Crystal  System  Method  Remark  Result
self-trapped holes (a peroxide at charge +2) in amorphous In-Ga oxide (In:Ga = 2:1)  on atoms within a few Å of an O site at the top of the valence band, originally bonded to Ga at 1.94 Å, In at 2.14 Å, In at 2.14 Å  DD-PBE0  a learned potential made the glass; not checked against measurements, and a related check on crystals missed; a single hole may be bound too weakly; one site in one model  effective correlation energy U -0.84 eV
amorphous Si36N22C28H54 (SiCN:H, [H] = 39 at.%)  reaction Si-CH3 + HCl → Si-Cl + CH4 of one molecule with one Si-CH3 bond, scissile bond of 1.87 Å chosen to give a low-energy transition structure, attacked Si center bearing 1 N and 3 C, departing C bearing 3 H and 1 Si, angled 111°, 111° and 112° from that bond  PBE0-D3(BJ) on r²SCAN+rVV10 geometries  barely checked against measurements; the glass is a bond-switching model; probably about 0.2 eV too low, to judge by coupled cluster on molecules; the highest of 2 saddles; a higher saddle may lie on the way  transition-state energy relative to the gas-phase molecule and pristine glass 0.67 eV; transition-state energy above the molecule's lowest state beside the bond 0.94 eV
the reactant complex of the gas-phase ligand exchange Ir(acac)(cod) + BH3 → IrH(cod) + BH2OC(CH3)(CHC(CH3)(O))  singlet; acac: acetylacetonate, cod: 1,5-cyclooctadiene  ωB97X-D3(BJ)  -  r(B–O) for the bond made in the reaction 2.98 Å; Mayer bond order of the B–O bond formed in the reaction 0.00
wurtzite AlN doped with Be on 12.5% of cation sites and charge-compensated by vacancies on 4.17% of the N sites  no applied stress, one SQS realization with cell contents Al42Be6N46  r²SCAN+rVV10  this method missed its lab check  ε∞ (E ⊥ c) 4.19; high-frequency dielectric constant parallel to the c axis 4.38
formation of MoO(NH2)Cl3* and H* from MoO(NH3)Cl3* on the Mo/N-terminated β-Mo2N(001) slab  -  r²SCAN+rVV10//rev-vdW-DF2  this method puts whole depositions too far uphill  ΔrE for separately adsorbed species -0.13 eV
the gas-phase dissociative electron attachment e⁻ + GeI → Ge + I⁻  -  r²SCAN-D4//ωB97X-D3(BJ)  not checked against measurements; an atom's spin-orbit lowering may be too small  thermochemical threshold at 0 K 0.02 eV
Σ21 (111) twist grain boundary in fcc Rh  -  LAK + Landauer transport  the same calculation in r2SCAN missed its lab check  RA product 0.276 fΩ m²; mean electron reflectance 38.1 %; Landauer–Büttiker conductance per unit area 1.383 ×10¹⁵ S/m²
P on S's site in free-standing monolayer 1T-SnS2  -  HSE06  not checked against measurements  formation energy when neutral (from black P and α-S) 2.35 eV